crystal, system, functional, remark, segregation energy ΔE_seg from a bulk Cu substitutional site (negative if bound) [eV]
Pd at the fcc Cu Σ13 (431)[-111] symmetric tilt boundary, "on the most open Cu site of the GB, 1 solute/0.98 nm²", DFT (r2SCAN), this method missed its lab check, -0.33